First-principles data

Hg atom occupying an Pd site in amorphous Pd78Cu6Si16, averaged over the different sites / PBEsol on r2SCAN geometries (remark: the same calculation in r2SCAN missed its lab check; a learned potential made the glass; only 2 sites gave a value; sites were chosen for an easy hop of the host's atom) / Q − Q_self for the vacancy hop, with Pd as the self-diffusing atom (barrier difference less binding) -0.32 eV
W atom occupying an Pd site in amorphous Pd80Si20, averaged over the different sites / RPBE on r2SCAN geometries (remark: the same calculation in r2SCAN missed its lab check; a learned potential made the glass; only 2 sites gave a value; sites were chosen for an easy hop of the host's atom) / Q − Q_self for the vacancy hop, with Pd as the self-diffusing atom (barrier difference less binding) 0.49 eV
Al atom occupying an Pd site in amorphous Pd80Si20, averaged over the different sites / RPBE on r2SCAN geometries (remark: the same calculation in r2SCAN missed its lab check; a learned potential made the glass; some hops end in hardly any well; some hops differ from the host atom's; sites were chosen for an easy hop of the host's atom) / Q − Q_self for the vacancy hop, with Pd as the self-diffusing atom (barrier difference less binding) -0.07 eV
Tl atom occupying an Pd site in amorphous Pd78Cu6Si16, averaged over the different sites / DFT (r2SCAN) (remark: this method missed its lab check; a learned potential made the glass; only 2 sites gave a value; sites were chosen for an easy hop of the host's atom) / Q − Q_self for the vacancy hop, with Pd as the self-diffusing atom (barrier difference less binding) -0.33 eV